Computed values

orthorhombic YAl2GaN4 [Cmmm, orthorhombic], +4.5% biaxial strain in the (010) plane
functional: DFT (PBE)
strain energy: 23.66 meV/atom
average in-plane normal stress (+ tensile, − compressive): 7.409 GPa

Al4PAs2Sb [Pm], +2.4% uniaxial strain along [001]
functional: DFT-LDA
strain energy: 4.340 meV/atom
longitudinal stress in uniaxial tension (+) or compression (−): 2.485 GPa

Fe5Co2PdNi2 [P4/mmm], +0.75% uniaxial strain along [001]
functional: EAM (force field)
remark: doubtful: it relaxed to a cell whose proportions differ from the given one's by over 8%
strain energy: 0.075 meV/atom
longitudinal stress in uniaxial tension (+) or compression (−): 0.262 GPa

orthorhombic FeCoPtNi [Pmmm, orthorhombic], -0.8% biaxial strain in the (010) plane
functional: PET-OMat-S (machine-learned potential)
strain energy: 1.159 meV/atom
average in-plane normal stress (+ tensile, − compressive): -1.905 GPa

rhombohedral NaInO2 [R-3m, rhombohedral], +0.8% biaxial strain in the (0001) plane
functional: revPBE+D3
strain energy: 1.176 meV/atom
average in-plane normal stress (+ tensile, − compressive): 1.767 GPa

Cd5ZnS6 [P3m1], -1% biaxial strain in the (0001) plane
functional: CHGNet 0.3.0 (machine-learned potential)
strain energy: 0.880 meV/atom
average in-plane normal stress (+ tensile, − compressive): -0.489 GPa

delafossite ScCuO2 [R-3m, rhombohedral], +2.4% uniaxial strain along [0001]
functional: rigid-ion Morse (force field)
strain energy: 10.20 meV/atom
longitudinal stress in uniaxial tension (+) or compression (−): 10.49 GPa

monoclinic SnSi2O6 [C2, monoclinic], -1.5% biaxial strain in the (001) plane
functional: PET-OMAD-S (machine-learned potential)
strain energy: 1.211 meV/atom
average in-plane normal stress (+ tensile, − compressive): -0.905 GPa

monoclinic TiVO4 [P21/m, monoclinic], -3% biaxial strain in the (100) plane
functional: MACE-MPA-0 (machine-learned potential)
strain energy: 13.41 meV/atom
average in-plane normal stress (+ tensile, − compressive): -3.910 GPa

hexagonal BAs [P63/mmc, hexagonal], +1% biaxial strain in the (0001) plane
functional: DFT-LDA
strain energy: 4.946 meV/atom
average in-plane normal stress (+ tensile, − compressive): 4.533 GPa

rhombohedral MgCdSnGeO6 [R3, rhombohedral], -1.5% biaxial strain in the (0001) plane
functional: PET-OMat-S (machine-learned potential)
strain energy: 5.637 meV/atom
average in-plane normal stress (+ tensile, − compressive): -5.317 GPa

delafossite CuInO2 [R-3m, rhombohedral], +1.6% biaxial strain in the (11-20) plane
functional: r2SCAN meta-GGA
strain energy: 5.845 meV/atom
average in-plane normal stress (+ tensile, − compressive): 4.410 GPa

PtAsF, two-dimensional (2D) nanosheet, +0.75% uniaxial strain in its plane, at right angles to a shortest lattice vector
functional: PET-OMat-S (machine-learned potential)
strain energy: 0.196 meV/atom
in-plane uniaxial stress (+ tensile, − compressive): 0.251 N/m

hexagonal InCuGa2O4 [P-6m2, hexagonal], -0.8% biaxial strain in the (10-10) plane
functional: DFT (PBE)
strain energy: 1.621 meV/atom
average in-plane normal stress (+ tensile, − compressive): -2.653 GPa

Ni3Pb2S2 [R-3m], -1.5% biaxial strain in the (0001) plane
functional: DFT (PBE)
strain energy: 2.656 meV/atom
average in-plane normal stress (+ tensile, − compressive): -1.452 GPa

zinc-blende GaBi [F-43m], -1% biaxial strain in the (110) plane
functional: PET-MAD-S 1.6 (machine-learned potential)
strain energy: 1.730 meV/atom
average in-plane normal stress (+ tensile, − compressive): -0.900 GPa

trigonal HgZnTe2 [P3m1, trigonal], +0.75% biaxial strain in the (0001) plane
functional: DFT-LDA
strain energy: 0.932 meV/atom
average in-plane normal stress (+ tensile, − compressive): 0.640 GPa

InBi3Te3 [R3m], +2% biaxial strain in the (0001) plane
functional: optB88-vdW
strain energy: 1.921 meV/atom
average in-plane normal stress (+ tensile, − compressive): 0.565 GPa

orthorhombic WMoO6 [Pmm2, orthorhombic], +1.12% shear strain between [010] and [100]
functional: DFT (PBEsol)
strain energy: 0.381 meV/atom
shear stress τ: 0.774 GPa

ReO3-type WO3, -1.5% uniaxial strain along [110]
functional: PET-OMAD-S (machine-learned potential)
strain energy: 2.138 meV/atom
longitudinal stress in uniaxial tension (+) or compression (−): -3.205 GPa

trigonal CoAg2Al [P3m1, trigonal], -0.75% uniaxial strain along [11-20]
functional: PET-OMat-S (machine-learned potential)
strain energy: 0.248 meV/atom
longitudinal stress in uniaxial tension (+) or compression (−): -0.745 GPa

monoclinic SnSSe [Cm, monoclinic], -1.6% biaxial strain in the (001) plane
functional: PET-OMat-S+D3(BJ) (machine-learned potential)
strain energy: 5.482 meV/atom
average in-plane normal stress (+ tensile, − compressive): -2.372 GPa

orthorhombic TiWO5 [Pmn21, orthorhombic], +0.75% shear strain between [010] and [100]
functional: DFT (PBE)
strain energy: 0.128 meV/atom
shear stress τ: 0.407 GPa

orthorhombic Cd5S4Se [Imm2, orthorhombic], +1.2% uniaxial strain along [001]
functional: Stillinger-Weber (force field)
strain energy: 0.900 meV/atom
longitudinal stress in uniaxial tension (+) or compression (−): 0.975 GPa